First-principles data

At the DFT-HSE06 level, a Pt interstitial defect (Pt_{i}) in zincblende gallium monoarsenide (charge +1, spin 1/2, about C1 symmetry, nucleus: Ga with 3 As at 2.40 to 2.57 Å and 1 Pt at 2.43 Å, 3.0 Å from the atom with the most spin) (remark: the isotropic part lacks core polarization) shows a ⁶⁹Ga A-tensor eigenvalue of least magnitude of 35.2 MHz, a ⁶⁹Ga principal hyperfine coupling constant (second largest in magnitude) of 43.8 MHz and a ⁶⁹Ga principal hyperfine coupling constant (largest in magnitude) of 58.6 MHz.

According to r2SCAN-D4/SMD//B3LYP-D4, the aqueous cleavage of the Si-O bond of SiF3-OSi(OH)3 (a cluster model of SiO2) by HF (2 further explicit waters, etchant at 1 mol/L, an alternative to the lowest path found, associative path) (remark: this method missed its lab check) has a Gibbs free energy barrier at 25 °C (largest rise from the reactants or any preceding minimum) of 40.3 kJ mol⁻¹.

At the HSE06 on r2SCAN geometries level, an O atom (bonded to 1 In and 2 Ga; 3.76 Å from the defect) at interstitial H (charge +1; as a hydroxyl; nearest metals Ga at 2.4 Å, Ga at 2.5 Å, In at 2.5 Å, Ga at 2.7 Å and Ga at 3.3 Å) in amorphous In-Ga-O with In:Ga = 1:5 (remark: such values missed their lab check; a learned potential made the glass) shows a ¹⁷O quadrupole coupling C_Q (eQV_zz/h) of 5.51 MHz.

According to rev-vdW-DF2, the dissociation of adsorbed Al(N(CH3)3) into adsorbed Al and adsorbed N(CH3)3 on the Al-terminated NiAl(100) surface (remark: this method missed its lab check) has an activation barrier relative to the adsorbed reactant of 0.87 eV.

At the PBEsol at r2SCAN's lattice level, a pair made of a substitutional N impurity at the Se site and a substitutional Cl impurity at the Se site (NSe–ClSe) in zincblende zinc monoselenide (F-43m, no. 216) (charge 0, Cs symmetry, local vibrational mode: the 2nd highest of 4) shows a harmonic vibrational frequency (64-site supercell, single k-point) of 536 1/cm.

According to PBEsol on r2SCAN+rVV10 geometries, a tetragonal PbTiO3(001) film (space group P4mm) between two short-circuited SrO-terminated SrRuO3(001) electrodes (17 cation planes thick, ending in TiO2, cubic perovskite SrRuO3 strained to fit the film, abrupt single-domain model, with Nb in place of all the outermost cations at its top interface, polarized away from the top interface, reached by spontaneous reversal from the opposite polarity) (remark: not checked against measurements; sensitive to the k-mesh; carriers spilled into the film in r2SCAN+rVV10, so barriers and fields reflect a pinned band edge, not the interface) has an out-of-plane electric field E_z inside the film (negative if antiparallel to P) of -1.7 MV/cm.

At the DFT-r2SCAN level, Al on Y's site next to Si on Y's site in cubic Y2O3 (Ia-3) (charge -1, on the Y site with 6 O at 2.28 Å and the Y site with 6 O at 2.25 to 2.33 Å) shows a Bader effective charge of an individual Y atom at a distance of 3.2 Å from the defect center of 2.20 e, a Bader effective charge of an individual O atom at a distance of 3.4 Å from the defect center of -1.43 e, a partial charge q from Bader analysis of one O atom 3.6 Å away from the defect center, the lower in signed value of 2 types there of -1.58 e, a Bader charge of one O atom 3.6 Å from the defect center (higher value of the 2 types at that distance) of -1.42 e, a Bader effective charge of an individual O atom at a distance of 3.7 Å from the defect center of -1.56 e and a Bader effective charge of an individual O atom at a distance of 4.6 Å from the defect center of -1.42 e.

At the PBEsol ΔSCF on r2SCAN+rVV10 geometries level, a surface O atom (bonded to H and 2 Ti; 0.9 Å below the adsorbate-free surface's top heavy atom) beside reacted MeSO3H (split into CH3O3S (on Ti) and H (on O)) on (001)-oriented anatase TiO2 after surface hydroxylation (4.7 × 10¹⁴ terminal OH groups/cm²) (surface coverage 0.78 nm⁻²) (remark: its lab check passed, but had no case like this; the real surface's full reconstruction is left out; other products may be lower) shows an E_B(O 1s) (adsorbate-free surface E_vac = 0, calibrated to one experimental line) of 536.90 eV and an O 1s relative binding energy (substrate line set to zero) of 1.21 eV.

At the DFT-r2SCAN level, an O atom (neighbours Zn at 1.97 Å (which has 4 O), Zn at 1.98 Å (4 O), Zn at 1.99 Å (5 O), In at 2.20 Å (5 O); 2.56 Å from the defect) at interstitial H (charge -1; as H on metal; nearest metals Zn at 1.8 Å, In at 1.9 Å, In at 2.3 Å, Zn at 2.8 Å and Zn at 3.2 Å) in amorphous In-Zn-O with In:Zn = 1:2 (remark: such values missed their lab check; a learned potential made the glass; usually not the lowest form at this charge; includes a lasting rearrangement of the glass) shows a ¹⁷O quadrupole coupling C_Q (eQV_zz/h) of -1.91 MHz and a η (EFG) of 0.84.

According to RPBE-D3//r2SCAN+rVV10, CoCp2 adsorbed on aminated monoclinic HfO2(001), with 3.8 bridging NH2 and 3.8 bridging OH per nm² (associative (non-dissociative) adsorption at 0.95 nm⁻²) (remark: not checked against measurements; the surface is metastable, as it has a lower form) has an adsorption energy E_ads (negative = exothermic) of -0.64 eV.

At the rev-vdW-DF2 level, CH2OH on CH2CHCH2-precovered Rh(211) (2.8 CH2CHCH2/nm²) (1.07 nm² of surface per periodic cell) shows a shortest C-Rh distance (adsorbate C, surface Rh) of 2.06 Å, a shortest O-Rh distance (adsorbate O, surface Rh) of 2.30 Å, an internal C-H bond length of the adsorbate of 1.10 Å, an internal C-O bond length of the adsorbate of 1.45 Å and an internal O-H bond length of the adsorbate of 0.99 Å.

At the DFT-r2SCAN level, an O atom (bonded to 1 In and 2 Ga; to 2 In and 2 Ga without the defect; 2.61 Å from the defect) at an O vacancy (charge 0; the missing O was bonded to 3 Ga; nearest metals Ga at 2.2 Å, Ga at 2.3 Å, Ga at 2.3 Å, Zn at 2.8 Å and Ga at 3.1 Å) in non-crystalline In–Ga–Zn oxide with [In]:[Ga]:[Zn] = 1:4:1 (remark: such values missed their lab check; a learned potential made the glass; includes a lasting rearrangement of the glass) shows a ¹⁷O quadrupole coupling C_Q (eQV_zz/h) of 3.70 MHz and a η (EFG) of 0.40.

According to ωB97X-D3(BJ), the reactant adduct in the vapor-phase ligand-exchange step AlH(CH3)2 + TiCl4 → AlH(CH3)Cl + Ti(CH3)Cl3 (singlet state) has an Al–C distance (bond broken in the reaction) of 1.94 Å, a Mayer bond order for the aluminum–carbon bond that undergoes cleavage in the reaction of 1.11, a Ti–Cl distance (bond broken in the reaction) of 2.37 Å, a Mayer bond order for the titanium–chlorine bond that undergoes cleavage in the reaction of 0.71, a r(Al–Cl) for the bond made in the reaction of 2.29 Å and a Mayer bond index of the Al-Cl bond that the reaction creates of 0.57.

According to LC-ωPBE-D3(BJ)/SMD//B3LYP-D4, aqueous-phase scission of the aluminum–nitrogen bond in Al(OH)F(H2O)-NHAl(OH)2(H2O) (a molecular model for AlN) by the HF2⁻ ion (explicit solvation by 3 further H2O, 1 mol dm⁻³ etchant, mechanism in which the metal first coordinates the new ligand) (remark: this method missed its lab check; includes the metal's uptake of water; the metal may hold too few waters; forms with a further bridge, which can be much lower, were left out) has a Gibbs energy change ΔG for forming the prereaction complex from the separated reactants at 25 °C of -17.4 kJ mol⁻¹, a Gibbs energy of activation for TS1 measured from the separated reactants (Al-F formation and H transfer, 25 °C) of 19.4 kJ mol⁻¹, a Gibbs free energy of the first intermediate (bond intact, new non-water ligand on the metal) relative to the separated reactants at 25 °C of -40.2 kJ mol⁻¹, a G_rel(TS2) at 25 °C (Al–F bond making, isolated reactants = 0) of -6.4 kJ mol⁻¹, a G_rel of intermediate 2 after coordination of a new non-water ligand to the metal and before bond cleavage (25 °C, reference: separated reactants) of -59.0 kJ mol⁻¹ and a G(product complex) − G(separated reactants) at 25 °C of -89.7 kJ mol⁻¹.

According to r2SCAN-D4/SMD//B3LYP-D4 with no outer waters, the aqueous conversion of [Bi(CH3N5)2(OH)2(H2O)]⁺ (roughly square pyramidal, singlet, ligand bound by 2 ring N, protonated at ring N ×2) to [Bi(CH2N5)(CH3N5)(OH)(H2O)3]⁺ (octahedral, singlet, ligand bound by 2 ring N, protonated at ring N) (balanced by liquid water; ligand, in any protonation state: 5-aminotetrazolate) (remark: not checked against measurements) has a standard Gibbs free energy change at 25 °C of 11.0 kJ mol⁻¹.

According to PBEsol on HSE06 geometries, a pair made of a P vacancy and a substitutional Si impurity at the Ga site (VP–SiGa) in cubic gallium monophosphide (+1 charge state, S = 1/2, symmetry close to Cs) (remark: this charge is never the stable one) has a total spin population on the Ga atoms of 0.32 electrons, a total spin population on the P atoms of 0.35 electrons and a total spin population on the Si atoms of 0.33 electrons.

According to ωB97M-V/SMD//B3LYP-D4, the aqueous cleavage of the Si-Si bond of Si(SiH3)F2-SiH3 (a cluster model of silicon) by OH⁻ (1 further explicit water, etchant at 1 mol/L, associative path) (remark: this method missed its lab check; with so few waters the separated reactants lie too high, so the etchant seems too reactive) has a Gibbs energy change ΔG for forming the prereaction complex from the separated reactants at 25 °C of 28.3 kJ mol⁻¹, a Gibbs free energy change for forming the intermediate adduct from the separated reactants at 25 °C of -86.2 kJ mol⁻¹, a Gibbs free energy of TS2 (Si–Si cleavage and H transfer) relative to the separated reactants at 25 °C of -47.2 kJ mol⁻¹ and a G(product complex) − G(separated reactants) at 25 °C of -197.5 kJ mol⁻¹.

At the r2SCAN+rVV10 level, the reaction Si-CH3 + HBr → Si-Br + CH4 of one molecule with one Si-CH3 bond in porous organosilicate glass (SiCOH) with a CH3:Si ratio of 2:3 (Si27C18O45H54 model) (unreacted host alone, ahead of attack on Si (linked to 3 O, 1 C) with C leaving (linked to 3 H, 1 Si, at 110°/111°/111° to the bond), for one representative linkage of 1.84 Å) (remark: the glass is a bond-switching model) shows a net Bader charge of the silicon atom under attack of 3.15 e and a partial charge (Bader) on the leaving C of -0.77 e.

At the DFT-r2SCAN level, Ta on Al's site in rhombohedral LaAlO3 (R-3c) (remark: this charge state isn't settled) shows a nearest-neighbour Ta–O distance, charge state +1 of 1.99 Å and a Ta off-site displacement, q = +1 of 0.00 Å.

At the harmonic transition-state theory on rev-vdW-DF2 level, SiHF3_ads → SiHF2_ads + F_ads on silicon-terminated Mo5Si3(110) (remark: this method missed its lab check on barriers) shows a log10 of the rate constant of the forward reaction in s⁻¹ at 200 °C of 1.9, a log10 of the rate constant of the forward reaction in s⁻¹ at 300 °C of 3.6, a log10 of the rate constant of the forward reaction in s⁻¹ at 400 °C of 4.7, a common logarithm of the rate constant of the back reaction in s⁻¹ per site, at 300 °C and unit coverages of -2.4 and a log10 of the reaction probability per gas-surface collision at 300 °C of -9.8.

According to RPBE, Ag diffusion along the Cu(111)/Al-terminated α-Al2O3(0001) coincidence interface (13:4 lattice match, 13.9° rotation, strains of -4.2% and -4.2% in Al2O3) (remark: the same calculation in r2SCAN missed its lab check; an idealized interface; metastable, as the host can rebuild around the defect; the cell's two interfaces act on each other across the thin layer) has a segregation energy relative to the most stable site in bulk Cu (negative = favourable) of -0.56 eV.

According to DFT-PBEsol, a substitutional Fe impurity at the In site (FeIn) in bixbyite diindium trioxide (S6-symmetric In site, charge +1, 4 unpaired electrons) has a nearest-neighbor Fe–O distance (2 O atoms) of 1.89 Å, a stretching force constant between iron and each of its 2 nearest oxygen atoms of 4.6 eV/Å², an iron–oxygen separation for the 3rd to 4th closest neighbouring oxygen atoms of 1.92 Å, a spring constant for stretching between iron and the 3rd to 4th closest oxygen atoms of 3.8 eV/Å², a distance from Fe to each of its 5th through 6th closest O neighbors of 2.17 Å and a Fe–O stretching force constant for the 5th to 6th nearest O atoms of -0.4 eV/Å².

According to ωB97M-V/SMD//B3LYP-D4, aqueous etching of the Si-Si bond of an edge SiH(OH)-Si on a ten-atom silicon cage capped with H (a cluster model of a (100) silicon face) by neutral HF with H3O⁺ (3 extra explicit H2O, [preassociated etchant] = 1 M, associative mechanism) (remark: this method missed its lab check; the change with temperature is unreliable) has a Gibbs free energy barrier at 80 °C (largest rise from the reactants or any preceding minimum) of 104.8 kJ mol⁻¹ and a log10 of the Eyring rate constant per bond (s⁻¹) at 80 °C and 1 M preassociated etchant of -2.6.

According to RPBE//rev-vdW-DF2, the formation of 2 NH2* from N2H4* on Ir(111) with acac preadsorbed at an areal density of 1.9 nm⁻² (1.61 nm² cell, acac: acetylacetonate) (remark: the clean surface's cell may differ in width) has a transition-state destabilization relative to the clean surface, both energies referenced to the gas (positive = less stable) of 0.10 eV.